r2SCAN gives Ni2In-type MnNiGe an imaginary part of the interband dielectric function at 3 eV of 15 and an imaginary part of the interband dielectric function at 5 eV of 11.
r2SCAN predicts that Sr2RhZn3 intermetallic (No. 25) has an imaginary part of the interband dielectric function at 0.5 eV of 50, an imaginary part of the interband dielectric function at 0.75 eV of 47, an imaginary part of the interband dielectric function at 1 eV of 32, an imaginary part of the interband dielectric function at 1.25 eV of 18, an imaginary part of the interband dielectric function at 1.5 eV of 15 and an imaginary part of the interband dielectric function at 2 eV of 13.
r2SCAN gives Sc6PdAl5 intermetallic (No. 65) an imaginary part of the interband dielectric function at 0.5 eV of 44, an imaginary part of the interband dielectric function at 0.75 eV of 31, an imaginary part of the interband dielectric function at 1 eV of 30, an imaginary part of the interband dielectric function at 1.25 eV of 27, an imaginary part of the interband dielectric function at 1.5 eV of 26 and an imaginary part of the interband dielectric function at 2 eV of 23.
r2SCAN gives NiAuAl2 (P4/mmm) an imaginary part of the interband dielectric function at 3 eV of 8.4 and an imaginary part of the interband dielectric function at 5 eV of 7.6.
r2SCAN predicts that strontium scandium rhodium oxide (Sr2ScRhO6) (No. 225) has an imaginary part of the interband dielectric function at 0.5 eV of 1.8, an imaginary part of the interband dielectric function at 0.75 eV of 0.35, an imaginary part of the interband dielectric function at 1 eV of 0.34, an imaginary part of the interband dielectric function at 1.25 eV of 1.1, an imaginary part of the interband dielectric function at 1.5 eV of 2.7 and an imaginary part of the interband dielectric function at 2 eV of 3.7.
r2SCAN gives magnesium rhodium palladium germanide (Mg4RhPdGe2) (No. 187) an imaginary part of the interband dielectric function at 3 eV of 11 and an imaginary part of the interband dielectric function at 5 eV of 7.3.
r2SCAN gives Ag4Au5Zn (P4/mmm) an imaginary part of the interband dielectric function at 0.5 eV of 46, an imaginary part of the interband dielectric function at 0.75 eV of 20, an imaginary part of the interband dielectric function at 1 eV of 14, an imaginary part of the interband dielectric function at 1.25 eV of 12, an imaginary part of the interband dielectric function at 1.5 eV of 5.6 and an imaginary part of the interband dielectric function at 2 eV of 2.1.
r2SCAN gives Y2NiRh intermetallic (No. 38) an imaginary part of the interband dielectric function at 0.5 eV of 36, an imaginary part of the interband dielectric function at 0.75 eV of 16, an imaginary part of the interband dielectric function at 1 eV of 26, an imaginary part of the interband dielectric function at 1.25 eV of 31, an imaginary part of the interband dielectric function at 1.5 eV of 29 and an imaginary part of the interband dielectric function at 2 eV of 25.
r2SCAN gives strontium lanthanum nickel boride (SrLaNi8B2) (No. 191) an imaginary part of the interband dielectric function at 0.5 eV of 62, an imaginary part of the interband dielectric function at 0.75 eV of 50, an imaginary part of the interband dielectric function at 1 eV of 52, an imaginary part of the interband dielectric function at 1.25 eV of 35, an imaginary part of the interband dielectric function at 1.5 eV of 24 and an imaginary part of the interband dielectric function at 2 eV of 25.
r2SCAN gives Sc4Ni2Rh intermetallic (No. 166) an imaginary part of the interband dielectric function at 0.5 eV of 62, an imaginary part of the interband dielectric function at 0.75 eV of 48, an imaginary part of the interband dielectric function at 1 eV of 35, an imaginary part of the interband dielectric function at 1.25 eV of 23, an imaginary part of the interband dielectric function at 1.5 eV of 18 and an imaginary part of the interband dielectric function at 2 eV of 12.
r2SCAN predicts that titanium tantalum silicide (Ti2TaSi2) (No. 127) has an imaginary part of the interband dielectric function at 3 eV of 16 and an imaginary part of the interband dielectric function at 5 eV of 8.7.
r2SCAN predicts that Ca2NiAl3 intermetallic (No. 166) has an imaginary part of the interband dielectric function at 3 eV of 7.3 and an imaginary part of the interband dielectric function at 5 eV of 6.9.
r2SCAN+rVV10 gives La2Co3 (P-3m1) an imaginary part of the interband dielectric function at 3 eV of 15 and an imaginary part of the interband dielectric function at 5 eV of 5.4.
r2SCAN gives TiNbMo intermetallic (No. 42) an imaginary part of the interband dielectric function at 0.5 eV of 122, an imaginary part of the interband dielectric function at 0.75 eV of 80, an imaginary part of the interband dielectric function at 1 eV of 52, an imaginary part of the interband dielectric function at 1.25 eV of 32, an imaginary part of the interband dielectric function at 1.5 eV of 27 and an imaginary part of the interband dielectric function at 2 eV of 23.
r2SCAN+rVV10 predicts that La6P2NTe3 (No. 12) has an imaginary part of the interband dielectric function at 3 eV of 5.7 and an imaginary part of the interband dielectric function at 5 eV of 7.9.
r2SCAN predicts that barium zinc tin germanide (Ba2Zn3Sn4Ge) (No. 115) has an imaginary part of the interband dielectric function at 0.5 eV of 38, an imaginary part of the interband dielectric function at 0.75 eV of 23, an imaginary part of the interband dielectric function at 1 eV of 22, an imaginary part of the interband dielectric function at 1.25 eV of 21, an imaginary part of the interband dielectric function at 1.5 eV of 24 and an imaginary part of the interband dielectric function at 2 eV of 22.
r2SCAN predicts that barium zinc silicide (BaZnSi) (No. 47) has an imaginary part of the interband dielectric function at 3 eV of 12 and an imaginary part of the interband dielectric function at 5 eV of 6.8.
r2SCAN predicts that Y6Rh5Ga intermetallic (No. 71) has an imaginary part of the interband dielectric function at 0.5 eV of 83, an imaginary part of the interband dielectric function at 0.75 eV of 35, an imaginary part of the interband dielectric function at 1 eV of 25, an imaginary part of the interband dielectric function at 1.25 eV of 21, an imaginary part of the interband dielectric function at 1.5 eV of 14 and an imaginary part of the interband dielectric function at 2 eV of 8.0.
r2SCAN predicts that Hf2Co3Ga intermetallic (No. 194) has an imaginary part of the interband dielectric function at 0.5 eV of 90, an imaginary part of the interband dielectric function at 0.75 eV of 64, an imaginary part of the interband dielectric function at 1 eV of 44, an imaginary part of the interband dielectric function at 1.25 eV of 37, an imaginary part of the interband dielectric function at 1.5 eV of 37 and an imaginary part of the interband dielectric function at 2 eV of 23.
r2SCAN+rVV10 gives tantalum platinum sulfide (TaPtS5) (No. 63) an imaginary part of the interband dielectric function at 0.5 eV of 7.5, an imaginary part of the interband dielectric function at 0.75 eV of 19, an imaginary part of the interband dielectric function at 1 eV of 16, an imaginary part of the interband dielectric function at 1.25 eV of 14, an imaginary part of the interband dielectric function at 1.5 eV of 13 and an imaginary part of the interband dielectric function at 2 eV of 7.6.
r2SCAN predicts that Y3Ni2PdAl3 (P-62m) has an imaginary part of the interband dielectric function at 3 eV of 13 and an imaginary part of the interband dielectric function at 5 eV of 6.1.
r2SCAN gives Ca2Ag5Al4 (Fmmm) an imaginary part of the interband dielectric function at 0.5 eV of 104, an imaginary part of the interband dielectric function at 0.75 eV of 64, an imaginary part of the interband dielectric function at 1 eV of 40, an imaginary part of the interband dielectric function at 1.25 eV of 27, an imaginary part of the interband dielectric function at 1.5 eV of 20 and an imaginary part of the interband dielectric function at 2 eV of 12.
r2SCAN predicts that Y12Pd5In intermetallic (No. 71) has an imaginary part of the interband dielectric function at 0.5 eV of 55, an imaginary part of the interband dielectric function at 0.75 eV of 46, an imaginary part of the interband dielectric function at 1 eV of 43, an imaginary part of the interband dielectric function at 1.25 eV of 32, an imaginary part of the interband dielectric function at 1.5 eV of 25 and an imaginary part of the interband dielectric function at 2 eV of 17.
r2SCAN gives ZrRhIrSn (F-43m) an imaginary part of the interband dielectric function at 3 eV of 21 and an imaginary part of the interband dielectric function at 5 eV of 14.
r2SCAN+rVV10 predicts that calcium lanthanum scandium telluride (CaLa2ScTe4) (No. 10) has an imaginary part of the interband dielectric function at 3 eV of 3.5 and an imaginary part of the interband dielectric function at 5 eV of 8.2.
r2SCAN gives LaIrPtAl2 intermetallic (No. 129) an imaginary part of the interband dielectric function at 3 eV of 10 and an imaginary part of the interband dielectric function at 5 eV of 7.1.
r2SCAN gives BaCa2Ag4 intermetallic (No. 71) an imaginary part of the interband dielectric function at 3 eV of 3.2 and an imaginary part of the interband dielectric function at 5 eV of 3.5.
r2SCAN predicts that Ti6Ru5Ir intermetallic (No. 71) has an imaginary part of the interband dielectric function at 3 eV of 28 and an imaginary part of the interband dielectric function at 5 eV of 15.
r2SCAN predicts that LaCu5 intermetallic (No. 216) has an imaginary part of the interband dielectric function at 3 eV of 14 and an imaginary part of the interband dielectric function at 5 eV of 8.9.
r2SCAN gives Ca2Cu5Au5 intermetallic (No. 47) an imaginary part of the interband dielectric function at 3 eV of 7.3 and an imaginary part of the interband dielectric function at 5 eV of 4.0.
r2SCAN predicts that ordered Hf2In0.5Al0.5N (No. 187) has an imaginary part of the interband dielectric function at 3 eV of 16 and an imaginary part of the interband dielectric function at 5 eV of 7.1.
r2SCAN gives strontium cobalt carbide (SrCoC) (No. 14) an imaginary part of the interband dielectric function at 3 eV of 7.5 and an imaginary part of the interband dielectric function at 5 eV of 5.3.